DFT results

BaIr2GaP (space group I4mm) by r²SCAN -> Ba 5d PDOS at E$_{F}$ (states/eV/Ba atom) 0.13, Ir 5d PDOS at E$_{F}$ (states/eV/Ir atom) 0.18, Ga 4s PDOS at E$_{F}$ (states/eV/Ga atom) 0.053, Ga 4p PDOS at E$_{F}$ (states/eV/Ga atom) 0.16, P 3p PDOS at E$_{F}$ (states/eV/P atom) 0.16
GdMgAg (space group P-62m) by r²SCAN -> Gd 5d PDOS at E$_{F}$ (states/eV/Gd atom) 1.13, Gd 4f PDOS at E$_{F}$ (states/eV/Gd atom) 0.046, Ag 4d PDOS at E$_{F}$ (states/eV/Ag atom) 0.042
MgZrPt2 (space group Fm-3m) by r²SCAN -> Zr 4d PDOS at E$_{F}$ (states/eV/Zr atom) 0.78, Pt 5d PDOS at E$_{F}$ (states/eV/Pt atom) 0.30
PdAg$_{2}$Zn$_{3}$ (space group P4/mmm) by r²SCAN -> Pd 4d PDOS at E$_{F}$ (states/eV/Pd atom) 0.23, Ag 4d PDOS at E$_{F}$ (states/eV/Ag atom) 0.038, Zn 3d PDOS at E$_{F}$ (states/eV/Zn atom) 0.005
Co2Pd9Pt (space group P4/mmm) by r²SCAN -> Co 3d PDOS at E$_{F}$ (states/eV/Co atom) 0.75, Pd 4d PDOS at E$_{F}$ (states/eV/Pd atom) 0.89, Pt 5d PDOS at E$_{F}$ (states/eV/Pt atom) 1.18
La$_{2}$Ni$_{2}$Te (space group P-6m2) by r2SCAN+rVV10 -> La 5d PDOS at E$_{F}$ (states/eV/La atom) 1.04, La 4f PDOS at E$_{F}$ (states/eV/La atom) 0.052, Ni 3d PDOS at E$_{F}$ (states/eV/Ni atom) 0.94, Te 5s PDOS at E$_{F}$ (states/eV/Te atom) 0.011, Te 5p PDOS at E$_{F}$ (states/eV/Te atom) 0.11
SrNiPdBi$_{2}$ (space group P2$_{1}$/m) by r²SCAN -> Sr 4d PDOS at E$_{F}$ (states/eV/Sr atom) 0.33, Ni 3d PDOS at E$_{F}$ (states/eV/Ni atom) 0.54, Pd 4d PDOS at E$_{F}$ (states/eV/Pd atom) 0.33, Bi 6s PDOS at E$_{F}$ (states/eV/Bi atom) 0.041, Bi 6p PDOS at E$_{F}$ (states/eV/Bi atom) 0.46
Ta$_{10}$W (space group C2/m) by r²SCAN -> Ta 5d PDOS at E$_{F}$ (states/eV/Ta atom) 0.96, W 5d PDOS at E$_{F}$ (states/eV/W atom) 0.65
ZnGa$_{4}$Al (space group C2/c) by r²SCAN -> Zn 3d PDOS at E$_{F}$ (states/eV/Zn atom) 0.014, Ga 4s PDOS at E$_{F}$ (states/eV/Ga atom) 0.11, Ga 4p PDOS at E$_{F}$ (states/eV/Ga atom) 0.28, Al 3p PDOS at E$_{F}$ (states/eV/Al atom) 0.23
Zr4AgAuN2 (space group Amm2) by r²SCAN -> Zr 4d PDOS at E$_{F}$ (states/eV/Zr atom) 0.42, Ag 4d PDOS at E$_{F}$ (states/eV/Ag atom) 0.034, Au 5d PDOS at E$_{F}$ (states/eV/Au atom) 0.050, N 2p PDOS at E$_{F}$ (states/eV/N atom) 0.050
Li$_{2}$PaTiSe$_{4}$ (space group P2/m) by r²SCAN -> Pa 6d PDOS at E$_{F}$ (states/eV/Pa atom) 0.079, Pa 5f PDOS at E$_{F}$ (states/eV/Pa atom) 0.046, Ti 3d PDOS at E$_{F}$ (states/eV/Ti atom) 0.13, Se 4p PDOS at E$_{F}$ (states/eV/Se atom) 0.007
FePd$_{5}$Pt$_{2}$ (space group Pbam) by r²SCAN -> Fe 3d PDOS at E$_{F}$ (states/eV/Fe atom) 0.37, Pd 4d PDOS at E$_{F}$ (states/eV/Pd atom) 0.81, Pt 5d PDOS at E$_{F}$ (states/eV/Pt atom) 0.89
Sc$_{6}$NiRh$_{5}$ (space group Immm) by r²SCAN -> Sc 3d PDOS at E$_{F}$ (states/eV/Sc atom) 0.35, Ni 3d PDOS at E$_{F}$ (states/eV/Ni atom) 0.78, Rh 4d PDOS at E$_{F}$ (states/eV/Rh atom) 0.35
AuSn$_{4}$Te$_{2}$Se (space group P2/m) by r2SCAN+rVV10 -> Au 5d PDOS at E$_{F}$ (states/eV/Au atom) 0.043, Sn 5s PDOS at E$_{F}$ (states/eV/Sn atom) 0.055, Sn 5p PDOS at E$_{F}$ (states/eV/Sn atom) 0.37, Te 5s PDOS at E$_{F}$ (states/eV/Te atom) 0.026, Te 5p PDOS at E$_{F}$ (states/eV/Te atom) 0.20, Se 4p PDOS at E$_{F}$ (states/eV/Se atom) 0.12
La$_{3}$Ni$_{2}$Ga$_{7}$ (space group R-3m) by r²SCAN -> La 5d PDOS at E$_{F}$ (states/eV/La atom) 0.63, La 4f PDOS at E$_{F}$ (states/eV/La atom) 0.081, Ni 3d PDOS at E$_{F}$ (states/eV/Ni atom) 0.47, Ga 4s PDOS at E$_{F}$ (states/eV/Ga atom) 0.036, Ga 4p PDOS at E$_{F}$ (states/eV/Ga atom) 0.27
Mg$_{2}$Cu$_{4}$Au$_{3}$ (space group C2/m) by r²SCAN -> Cu 3d PDOS at E$_{F}$ (states/eV/Cu atom) 0.078, Au 5d PDOS at E$_{F}$ (states/eV/Au atom) 0.057
Ca$_{2}$MgNi$_{4}$P$_{3}$ (space group P-4m2) by r²SCAN -> Ca 3d PDOS at E$_{F}$ (states/eV/Ca atom) 0.31, Ni 3d PDOS at E$_{F}$ (states/eV/Ni atom) 0.67, P 3p PDOS at E$_{F}$ (states/eV/P atom) 0.41
MgTaSn (space group P4/nmm) by r²SCAN -> Ta 5d PDOS at E$_{F}$ (states/eV/Ta atom) 0.61, Sn 5s PDOS at E$_{F}$ (states/eV/Sn atom) 0.032, Sn 5p PDOS at E$_{F}$ (states/eV/Sn atom) 0.37
NiAuSi$_{2}$ (space group P-3m1) by r²SCAN -> Ni 3d PDOS at E$_{F}$ (states/eV/Ni atom) 0.43, Au 5d PDOS at E$_{F}$ (states/eV/Au atom) 0.15, Si 3p PDOS at E$_{F}$ (states/eV/Si atom) 0.32
CuZr2S4 (space group Fd-3m) by r²SCAN -> Cu 3d PDOS at E$_{F}$ (states/eV/Cu atom) 0.069, Zr 4d PDOS at E$_{F}$ (states/eV/Zr atom) 1.05, S 3p PDOS at E$_{F}$ (states/eV/S atom) 0.096
La8SbAs3Te4 (space group R-3m) by r2SCAN+rVV10 -> La 5d PDOS at E$_{F}$ (states/eV/La atom) 0.63, La 4f PDOS at E$_{F}$ (states/eV/La atom) 0.098, Sb 5s PDOS at E$_{F}$ (states/eV/Sb atom) 0.002, Sb 5p PDOS at E$_{F}$ (states/eV/Sb atom) 0.077, As 4s PDOS at E$_{F}$ (states/eV/As atom) 0.002, As 4p PDOS at E$_{F}$ (states/eV/As atom) 0.055
GdNiGeSi (space group Cmcm) by r²SCAN -> Gd 5d PDOS at E$_{F}$ (states/eV/Gd atom) 0.43, Gd 4f PDOS at E$_{F}$ (states/eV/Gd atom) 0.043, Ni 3d PDOS at E$_{F}$ (states/eV/Ni atom) 0.31, Ge 4s PDOS at E$_{F}$ (states/eV/Ge atom) 0.034, Ge 4p PDOS at E$_{F}$ (states/eV/Ge atom) 0.21, Si 3p PDOS at E$_{F}$ (states/eV/Si atom) 0.19
Sc$_{3}$CrC$_{3}$ (space group Cmcm) by r²SCAN -> Sc 3d PDOS at E$_{F}$ (states/eV/Sc atom) 0.49, Cr 3d PDOS at E$_{F}$ (states/eV/Cr atom) 0.57, C 2p PDOS at E$_{F}$ (states/eV/C atom) 0.070
Sr$_{2}$RhSn$_{2}$ (space group C2/m) by r²SCAN -> Sr 4d PDOS at E$_{F}$ (states/eV/Sr atom) 0.37, Rh 4d PDOS at E$_{F}$ (states/eV/Rh atom) 0.52, Sn 5s PDOS at E$_{F}$ (states/eV/Sn atom) 0.027, Sn 5p PDOS at E$_{F}$ (states/eV/Sn atom) 0.51
Ba2Pd6SiSb (space group R-3m) by r²SCAN -> Ba 5d PDOS at E$_{F}$ (states/eV/Ba atom) 0.33, Pd 4d PDOS at E$_{F}$ (states/eV/Pd atom) 0.24, Si 3p PDOS at E$_{F}$ (states/eV/Si atom) 0.90, Sb 5s PDOS at E$_{F}$ (states/eV/Sb atom) 0.067, Sb 5p PDOS at E$_{F}$ (states/eV/Sb atom) 0.24
Ti$_{6}$PdAl$_{3}$ (space group P2$_{1}$/m) by r²SCAN -> Ti 3d PDOS at E$_{F}$ (states/eV/Ti atom) 0.79, Pd 4d PDOS at E$_{F}$ (states/eV/Pd atom) 0.19, Al 3p PDOS at E$_{F}$ (states/eV/Al atom) 0.20
Ta$_{2}$RuB$_{2}$ (space group P4/mbm) by r²SCAN -> Ta 5d PDOS at E$_{F}$ (states/eV/Ta atom) 0.46, Ru 4d PDOS at E$_{F}$ (states/eV/Ru atom) 0.55, B 2p PDOS at E$_{F}$ (states/eV/B atom) 0.077
LaSc$_{3}$ (space group Imm2) by r²SCAN -> La 5d PDOS at E$_{F}$ (states/eV/La atom) 0.88, La 4f PDOS at E$_{F}$ (states/eV/La atom) 0.18, Sc 3d PDOS at E$_{F}$ (states/eV/Sc atom) 1.31
La$_{6}$Bi$_{3}$Sb$_{2}$Te (space group C2/m) by r2SCAN+rVV10 -> La 5d PDOS at E$_{F}$ (states/eV/La atom) 0.35, La 4f PDOS at E$_{F}$ (states/eV/La atom) 0.048, Bi 6s PDOS at E$_{F}$ (states/eV/Bi atom) 0.001, Bi 6p PDOS at E$_{F}$ (states/eV/Bi atom) 0.063, Sb 5s PDOS at E$_{F}$ (states/eV/Sb atom) 0.001, Sb 5p PDOS at E$_{F}$ (states/eV/Sb atom) 0.056
Sr$_{2}$Ni$_{3}$Sn$_{5}$ (space group Ibam) by r²SCAN -> Sr 4d PDOS at E$_{F}$ (states/eV/Sr atom) 0.35, Ni 3d PDOS at E$_{F}$ (states/eV/Ni atom) 0.45, Sn 5s PDOS at E$_{F}$ (states/eV/Sn atom) 0.052, Sn 5p PDOS at E$_{F}$ (states/eV/Sn atom) 0.32
Zr$_{3}$Ti$_{2}$TaN$_{6}$ (space group C2/m) by r²SCAN -> Zr 4d PDOS at E$_{F}$ (states/eV/Zr atom) 0.46, Ti 3d PDOS at E$_{F}$ (states/eV/Ti atom) 0.98, Ta 5d PDOS at E$_{F}$ (states/eV/Ta atom) 0.59, N 2p PDOS at E$_{F}$ (states/eV/N atom) 0.12
AuCH5SBr3 (space group P1) by r2SCAN+rVV10 -> Au 5d PDOS at E$_{F}$ (states/eV/Au atom) 0.15, C 2p PDOS at E$_{F}$ (states/eV/C atom) 0.00, H 1s PDOS at E$_{F}$ (states/eV/H atom) 0.00, S 3p PDOS at E$_{F}$ (states/eV/S atom) 0.001, Br 4p PDOS at E$_{F}$ (states/eV/Br atom) 0.099